Relaxed structures from a DFT study of As on Ga's site at the perfect screw dislocation in GaP (F-43m)

They can include metastable forms and reference structures, such as a clean host or a free molecule. Learned potentials proposed many of the starting structures, and made any amorphous part.

The defect in the dipole's cell (AsGa287P288, charge +1, net moment 1 μB), relaxed in r2SCAN:
576
Lattice="20.4179 -18.8984 1.9269 19.8643 18.8984 -1.9277 0 0 15.4207" pbc="T T T"
Ga 28.945 9.835 -0.939
P 13.308 8.989 -0.721
P 26.705 9.093 -0.726
Ga 13.303 6.628 -0.648
Ga 15.532 9.788 -0.576
Ga 24.45 13.035 -0.574
P 17.794 5.889 -0.482
P 24.478 5.947 -0.536
Ga 20.012 6.7 -0.465
P 20.006 9.059 -0.508
Ga 22.23 9.867 -0.545
P 15.532 12.15 -0.545
P 22.224 12.228 -0.489
Ga 17.752 12.957 -0.457
Ga 17.821 3.532 -0.341
P 17.731 15.317 -0.318
Ga 19.944 16.137 -0.288
Ga 39.153 0.386 0.02
P 19.87 18.492 -0.033
Ga 5.566 0.459 0.096
As 28.932 0.544 0.321
P 24.729 -3.485 0.383
Ga 13.577 -2.843 0.368
P 5.476 2.806 0.37
Ga 34.603 3.474 0.407
Ga 26.974 -2.718 0.494
P 32.376 2.631 0.577
Ga 7.701 3.555 0.608
Ga 11.35 -6.054 0.741
P 11.395 -3.736 0.661
P 7.701 5.927 0.711
P 29.222 -6.667 0.809
Ga 30.078 6.682 0.868
P 9.938 9.04 0.947
P 30.082 9.043 0.941
Ga 9.932 6.671 1.027
P 9.09 -6.704 1.071
Ga 31.437 -5.883 1.136
P 31.409 -3.473 1.209
P 27.823 6.001 1.175
Ga 12.176 9.79 1.157
Ga 25.587 9.885 1.24
P 12.237 2.678 1.294
Ga 27.784 3.678 1.296
P 14.437 5.857 1.322
P 25.59 12.25 1.308
Ga 16.661 6.658 1.422
Ga 23.356 6.732 1.399
P 16.656 9.019 1.369
P 23.357 9.091 1.368
Ga 18.879 9.825 1.419
Ga 14.405 12.934 1.366
P 4.556 -3.5 1.518
Ga 33.664 -2.802 1.514
Ga 6.768 -2.663 1.45
P 10.304 -0.554 1.502
P 25.6 2.809 1.541
Ga 14.451 3.495 1.469
P 21.137 5.921 1.471
P 18.871 12.185 1.465
Ga 21.092 12.995 1.462
P 18.945 2.742 1.623
Ga 21.154 3.563 1.609
P 21.061 15.353 1.612
P 33.517 -0.452 1.828
Ga 12.441 0.353 1.845
P 16.823 -0.434 1.949
P 23.42 -0.379 1.911
Ga 2.199 0.421 1.924
Ga 19.026 0.389 1.898
Ga 35.771 0.36 1.926
Ga 25.589 0.456 1.852
P 6.688 -0.325 2.003
P 19.226 -16.156 2.199
Ga 21.442 -15.337 2.215
P 21.341 -3.545 2.205
Ga 16.886 -2.791 2.19
Ga 23.553 -2.728 2.248
P 21.416 -12.977 2.349
P 19.149 -6.715 2.349
P 14.674 -3.606 2.314
P 35.732 2.707 2.291
Ga 4.362 3.585 2.309
Ga 16.941 -12.248 2.392
Ga 23.64 -12.173 2.423
P 16.933 -9.886 2.444
Ga 19.159 -9.077 2.396
Ga 14.684 -5.965 2.442
Ga 21.371 -5.906 2.355
P 14.71 -13.058 2.488
P 23.637 -9.808 2.453
P 25.866 -6.637 2.514
P 28.131 -3.484 2.548
Ga 10.198 -2.802 2.498
Ga 25.862 -9.004 2.582
P 8.825 2.884 2.622
Ga 31.246 3.511 2.63
Ga 12.458 -9.112 2.651
P 12.461 -6.756 2.666
Ga 28.107 -5.873 2.689
P 31.221 5.873 2.728
Ga 8.745 0.563 2.895
Ga 28.95 9.855 2.919
P 11.078 5.87 3.02
P 32.597 -6.746 3.06
Ga 7.964 -5.863 3.059
Ga 11.078 3.497 3.119
P 13.299 9.016 3.133
P 26.71 9.104 3.142
P 7.988 -3.487 3.219
Ga 30.346 -2.808 3.228
Ga 28.752 0.659 3.24
P 28.971 2.945 3.166
Ga 13.306 6.649 3.207
Ga 26.698 6.749 3.153
P 24.476 5.956 3.324
P 20.004 9.052 3.346
Ga 15.529 9.798 3.278
Ga 22.227 9.861 3.311
P 15.524 12.16 3.307
Ga 24.448 13.027 3.276
P 34.813 -3.604 3.418
P 17.786 5.878 3.373
Ga 20.007 6.692 3.39
P 22.223 12.221 3.365
Ga 17.747 12.964 3.398
Ga 37.029 -2.792 3.548
Ga 3.41 -2.724 3.502
P 15.587 2.703 3.455
Ga 17.808 3.518 3.516
Ga 24.476 3.603 3.462
P 17.721 15.324 3.538
P 22.274 2.78 3.558
Ga 19.935 16.142 3.571
P 3.268 -0.379 3.832
P 20.147 -0.407 3.845
P 36.963 -0.435 3.792
P 26.736 -0.349 3.802
Ga 15.63 0.357 3.819
Ga 22.332 0.427 3.82
Ga 39.171 0.387 3.844
P 19.852 18.497 3.833
P 13.384 -0.459 3.919
Ga 5.448 0.426 3.916
Ga 32.589 0.37 3.899
P 22.565 -16.123 4.12
P 18.009 -3.581 4.13
Ga 20.219 -2.762 4.104
Ga 18.094 -15.379 4.157
P 24.688 -3.505 4.238
Ga 13.526 -2.809 4.221
P 5.487 2.797 4.226
P 18.066 -13.018 4.299
Ga 20.291 -12.208 4.285
P 20.282 -9.845 4.326
P 22.498 -6.676 4.308
Ga 18.031 -5.941 4.271
Ga 26.906 -2.704 4.334
P 30.453 -0.562 4.274
Ga 34.606 3.499 4.28
P 24.759 -12.954 4.356
Ga 15.817 -9.108 4.388
Ga 22.508 -9.04 4.365
P 15.812 -6.749 4.355
Ga 24.722 -5.873 4.399
Ga 13.596 -12.264 4.461
Ga 26.984 -12.169 4.527
P 13.592 -9.91 4.53
P 26.984 -9.81 4.532
P 11.28 -3.51 4.497
P 32.384 2.685 4.458
Ga 7.69 3.67 4.504
Ga 11.301 -5.905 4.59
P 7.684 6.001 4.58
P 29.231 -6.704 4.671
Ga 30.074 6.68 4.722
Ga 29.221 -9.067 4.752
P 9.941 9.043 4.806
P 30.08 9.042 4.792
P 9.082 -6.676 4.932
Ga 9.937 6.68 4.882
Ga 31.492 -6.056 4.989
P 27.833 5.955 5.046
Ga 12.18 9.781 5.044
P 31.539 -3.732 5.063
Ga 25.576 9.893 5.097
P 12.225 2.631 5.179
Ga 27.81 3.603 5.184
P 14.43 5.842 5.176
P 16.653 9.015 5.22
P 23.352 9.089 5.225
P 25.575 12.248 5.168
Ga 14.409 12.924 5.235
Ga 6.787 -2.699 5.279
Ga 14.444 3.472 5.333
P 21.133 5.922 5.327
Ga 16.656 6.651 5.277
Ga 23.35 6.731 5.259
Ga 18.878 9.825 5.273
P 18.873 12.187 5.316
Ga 21.096 12.999 5.315
P 4.563 -3.514 5.366
Ga 33.725 -2.843 5.366
P 25.599 2.812 5.392
Ga 8.717 0.521 5.513
P 18.942 2.742 5.476
Ga 21.151 3.564 5.466
P 21.07 15.359 5.462
P 33.779 -0.486 5.695
P 16.819 -0.441 5.746
Ga 19.013 0.387 5.724
Ga 25.631 0.468 5.704
P 6.579 -0.374 5.792
P 23.443 -0.371 5.777
Ga 2.195 0.42 5.809
Ga 35.935 0.363 5.782
Ga 12.354 0.318 5.915
P 19.227 -16.159 6.049
Ga 16.878 -2.795 6.03
Ga 21.442 -15.344 6.066
P 14.667 -3.613 6.138
P 21.339 -3.543 6.068
Ga 23.549 -2.722 6.113
P 35.76 2.704 6.14
Ga 4.359 3.583 6.149
P 21.417 -12.983 6.203
P 19.149 -6.712 6.21
Ga 21.37 -5.904 6.215
Ga 16.945 -12.239 6.252
Ga 23.64 -12.178 6.278
P 16.935 -9.878 6.305
P 23.631 -9.818 6.306
Ga 19.16 -9.073 6.255
Ga 14.682 -5.971 6.283
P 14.718 -13.039 6.355
Ga 25.859 -9.031 6.432
P 25.851 -6.667 6.362
P 28.088 -3.528 6.362
P 8.821 2.761 6.412
Ga 12.456 -9.112 6.473
P 12.454 -6.753 6.462
Ga 28.084 -5.896 6.531
Ga 31.182 3.511 6.511
Ga 10.198 -2.895 6.567
P 30.435 -0.581 6.57
P 31.207 5.875 6.587
Ga 28.945 9.842 6.775
Ga 7.945 -5.874 6.927
Ga 30.342 -2.913 6.874
P 10.292 -0.57 6.909
Ga 11.039 3.498 6.95
P 11.065 5.865 6.872
P 32.602 -6.762 6.972
P 28.959 2.777 7.047
Ga 26.691 6.761 6.99
P 13.307 8.987 6.994
P 26.703 9.108 6.99
P 7.95 -3.512 7.106
Ga 13.303 6.627 7.064
Ga 15.532 9.786 7.136
Ga 24.451 13.034 7.139
P 17.793 5.889 7.23
P 24.476 5.951 7.177
Ga 20.013 6.7 7.248
P 20.006 9.059 7.203
Ga 22.23 9.869 7.168
P 15.532 12.147 7.167
P 22.223 12.229 7.223
P 34.819 -3.615 7.302
P 15.613 2.709 7.318
Ga 24.484 3.594 7.324
Ga 17.752 12.957 7.254
Ga 37.029 -2.797 7.417
Ga 3.423 -2.717 7.353
P 22.273 2.779 7.413
Ga 17.821 3.532 7.374
P 17.733 15.316 7.395
Ga 19.945 16.137 7.424
Ga 32.504 0.317 7.545
P 3.348 -0.367 7.694
P 20.109 -0.404 7.699
P 26.7 -0.382 7.662
P 36.973 -0.443 7.699
Ga 15.794 0.367 7.672
Ga 22.307 0.424 7.664
Ga 39.166 0.386 7.727
P 19.87 18.492 7.681
P 13.643 -0.486 7.758
Ga 5.565 0.458 7.807
Ga 28.83 0.533 7.903
P 22.56 -16.122 7.979
Ga 18.107 -15.37 8.013
P 17.991 -3.576 7.984
Ga 20.202 -2.759 7.958
Ga 20.297 -12.206 8.139
Ga 18.02 -5.937 8.127
P 24.694 -3.521 8.089
Ga 13.579 -2.842 8.079
P 5.475 2.805 8.081
Ga 34.592 3.471 8.117
P 18.075 -13.014 8.154
P 24.76 -12.954 8.215
P 20.284 -9.847 8.181
Ga 15.806 -9.102 8.245
Ga 22.508 -9.043 8.22
P 15.798 -6.741 8.212
P 22.497 -6.682 8.164
Ga 26.915 -2.712 8.18
Ga 13.581 -12.25 8.319
Ga 24.721 -5.882 8.251
P 32.367 2.63 8.275
Ga 7.7 3.554 8.319
Ga 26.98 -12.152 8.412
P 13.573 -9.884 8.386
P 26.984 -9.796 8.401
P 11.397 -3.734 8.372
P 7.7 5.926 8.422
P 29.224 -6.688 8.521
Ga 11.352 -6.052 8.452
Ga 29.226 -9.057 8.61
Ga 30.079 6.69 8.578
Ga 9.932 6.67 8.739
P 9.937 9.038 8.661
P 30.084 9.05 8.654
P 9.091 -6.699 8.783
Ga 31.451 -5.936 8.844
P 31.446 -3.554 8.906
P 27.826 6.005 8.885
Ga 12.176 9.786 8.877
P 12.237 2.679 9.006
Ga 27.827 3.678 8.964
P 14.436 5.859 9.036
Ga 25.588 9.886 8.959
P 25.591 12.251 9.023
Ga 16.661 6.659 9.134
Ga 23.358 6.735 9.112
P 16.655 9.02 9.081
P 23.357 9.094 9.08
Ga 18.878 9.826 9.131
Ga 14.404 12.93 9.079
P 4.556 -3.501 9.23
Ga 33.68 -2.818 9.216
Ga 6.768 -2.663 9.162
P 10.304 -0.553 9.213
P 25.627 2.798 9.236
Ga 14.451 3.496 9.181
P 21.139 5.922 9.184
P 18.869 12.186 9.177
Ga 21.09 12.996 9.174
P 18.947 2.743 9.338
Ga 21.157 3.562 9.324
P 21.059 15.353 9.325
P 33.56 -0.467 9.515
Ga 25.583 0.428 9.542
P 23.407 -0.381 9.628
Ga 2.199 0.421 9.637
Ga 12.442 0.354 9.557
Ga 19.029 0.39 9.622
Ga 35.795 0.355 9.625
P 16.826 -0.433 9.667
P 6.687 -0.325 9.715
P 19.228 -16.157 9.909
Ga 21.443 -15.337 9.926
P 21.334 -3.549 9.915
Ga 16.888 -2.79 9.904
P 14.675 -3.605 10.027
Ga 23.544 -2.729 9.954
P 35.733 2.702 9.995
Ga 4.363 3.586 10.02
P 21.416 -12.978 10.06
Ga 16.939 -12.249 10.103
Ga 23.639 -12.175 10.134
Ga 19.157 -9.079 10.107
P 19.146 -6.717 10.06
Ga 21.367 -5.908 10.066
P 14.71 -13.059 10.197
P 16.932 -9.887 10.155
P 23.634 -9.812 10.163
P 25.862 -6.647 10.219
Ga 14.685 -5.963 10.154
P 28.124 -3.498 10.219
Ga 10.199 -2.801 10.209
Ga 25.859 -9.009 10.291
P 8.825 2.885 10.333
Ga 31.226 3.5 10.33
Ga 12.46 -9.107 10.362
P 12.463 -6.753 10.377
Ga 28.099 -5.871 10.388
P 31.224 5.866 10.432
Ga 28.901 0.555 10.473
Ga 8.745 0.564 10.606
Ga 28.951 9.853 10.631
P 11.078 5.872 10.732
P 32.597 -6.753 10.787
Ga 7.965 -5.862 10.771
P 28.979 2.863 10.83
Ga 11.077 3.498 10.831
P 7.989 -3.486 10.931
Ga 30.354 -2.823 10.857
Ga 13.305 6.652 10.922
Ga 26.71 6.732 10.865
P 13.297 9.02 10.852
P 26.714 9.093 10.859
P 24.483 5.953 11.032
Ga 15.528 9.8 10.991
Ga 22.227 9.862 11.022
P 15.521 12.162 11.023
Ga 24.448 13.027 10.988
P 34.813 -3.609 11.132
Ga 24.496 3.598 11.142
P 17.787 5.879 11.084
Ga 20.007 6.693 11.1
P 20.004 9.053 11.057
P 22.223 12.221 11.076
Ga 17.744 12.965 11.111
Ga 3.409 -2.724 11.215
P 15.588 2.703 11.167
Ga 17.808 3.519 11.228
Ga 37.027 -2.793 11.261
P 22.29 2.779 11.268
P 17.716 15.326 11.253
Ga 19.931 16.143 11.284
P 26.856 -0.326 11.435
P 3.266 -0.378 11.545
P 36.959 -0.436 11.509
Ga 15.629 0.357 11.532
Ga 22.358 0.425 11.543
P 19.846 18.498 11.549
P 13.384 -0.459 11.631
P 20.165 -0.404 11.57
Ga 32.594 0.336 11.566
Ga 5.447 0.427 11.628
Ga 39.167 0.386 11.559
P 30.468 -0.606 11.741
P 22.565 -16.123 11.831
P 18.014 -3.58 11.844
Ga 20.225 -2.76 11.818
Ga 18.093 -15.38 11.866
P 24.701 -3.499 11.934
Ga 13.526 -2.81 11.934
P 5.487 2.798 11.937
P 18.067 -13.018 12.01
Ga 20.292 -12.207 11.996
P 20.283 -9.844 12.037
P 22.502 -6.672 12.017
Ga 18.034 -5.939 11.983
Ga 26.914 -2.665 11.991
Ga 34.604 3.491 11.986
P 24.76 -12.953 12.067
Ga 15.817 -9.108 12.099
Ga 22.509 -9.037 12.074
P 15.814 -6.749 12.067
Ga 24.727 -5.865 12.102
P 32.385 2.661 12.146
Ga 13.595 -12.267 12.168
Ga 26.984 -12.166 12.239
P 13.593 -9.911 12.24
P 26.984 -9.806 12.243
P 11.28 -3.511 12.208
Ga 7.69 3.673 12.215
Ga 11.301 -5.905 12.301
P 7.684 6.004 12.291
P 29.229 -6.693 12.377
Ga 30.077 6.667 12.421
Ga 29.22 -9.057 12.462
P 30.08 9.031 12.502
P 9.94 9.052 12.516
P 9.082 -6.678 12.645
Ga 9.937 6.686 12.593
Ga 31.484 -6.028 12.708
P 31.515 -3.701 12.764
Ga 27.834 3.53 12.82
P 27.851 5.906 12.76
Ga 12.175 9.798 12.759
Ga 25.578 9.888 12.807
P 12.224 2.631 12.89
P 14.43 5.841 12.887
P 16.654 9.016 12.931
P 23.353 9.086 12.935
P 25.576 12.245 12.879
Ga 14.404 12.932 12.95
Ga 6.787 -2.699 12.99
Ga 14.444 3.471 13.044
P 21.134 5.922 13.036
Ga 16.655 6.652 12.987
Ga 23.353 6.728 12.964
Ga 18.878 9.825 12.983
P 18.873 12.187 13.026
Ga 21.096 12.999 13.025
P 4.563 -3.514 13.078
Ga 33.709 -2.846 13.074
P 25.613 2.818 13.089
Ga 8.717 0.522 13.224
P 18.947 2.742 13.186
Ga 21.156 3.565 13.169
P 21.07 15.36 13.172
Ga 25.744 0.484 13.326
P 33.751 -0.49 13.407
Ga 19.017 0.387 13.437
P 6.579 -0.374 13.502
P 16.823 -0.441 13.458
P 23.531 -0.361 13.494
Ga 2.191 0.421 13.522
Ga 35.913 0.357 13.499
Ga 12.351 0.318 13.625
Ga 16.879 -2.795 13.742
P 19.226 -16.158 13.759
Ga 21.442 -15.342 13.776
P 14.668 -3.614 13.849
P 21.36 -3.534 13.78
Ga 23.577 -2.714 13.813
P 35.757 2.701 13.848
P 21.419 -12.981 13.913
P 19.157 -6.708 13.921
Ga 21.38 -5.897 13.925
Ga 4.359 3.586 13.86
Ga 16.944 -12.24 13.962
Ga 23.642 -12.173 13.989
P 16.937 -9.879 14.015
P 23.635 -9.811 14.017
Ga 19.163 -9.071 13.966
Ga 14.682 -5.973 13.994
P 14.716 -13.046 14.063
Ga 25.863 -9.019 14.142
P 25.859 -6.652 14.068
P 28.09 -3.495 14.052
P 8.821 2.761 14.122
Ga 12.455 -9.117 14.183
P 12.453 -6.758 14.173
Ga 28.09 -5.87 14.234
P 30.389 -0.459 14.151
Ga 31.227 3.473 14.201
Ga 10.197 -2.896 14.277
P 31.192 5.846 14.294
Ga 7.945 -5.876 14.638
Ga 30.323 -2.812 14.557
P 10.29 -0.571 14.619
P 11.065 5.867 14.581
P 32.591 -6.738 14.692
Ga 11.038 3.499 14.659
Ga 26.697 6.742 14.687
P 7.949 -3.514 14.816
P 28.945 2.755 14.817
P 34.803 -3.607 15.018
P 15.613 2.708 15.026
Ga 24.484 3.593 15.022
Ga 37.017 -2.795 15.132
Ga 3.422 -2.715 15.063
P 22.277 2.778 15.118
Ga 32.464 0.321 15.257
P 3.348 -0.366 15.403
P 20.131 -0.401 15.403
P 36.953 -0.441 15.419
P 26.797 -0.331 15.401
Ga 15.79 0.366 15.379
Ga 22.337 0.424 15.358
P 13.641 -0.487 15.466
P 22.559 -16.12 15.689
Ga 18.106 -15.371 15.722
P 17.997 -3.575 15.694
Ga 20.211 -2.757 15.665
Ga 20.299 -12.202 15.849
Ga 18.022 -5.937 15.836
P 18.076 -13.013 15.864
P 24.762 -12.95 15.925
P 20.291 -9.84 15.891
Ga 22.516 -9.032 15.93
P 15.798 -6.744 15.922
P 22.513 -6.666 15.875
Ga 13.576 -12.266 16.028
Ga 15.803 -9.108 15.955
Ga 24.742 -5.862 15.96
Ga 26.982 -12.146 16.122
P 13.568 -9.896 16.095
P 26.986 -9.788 16.111
Ga 29.228 -9.043 16.32
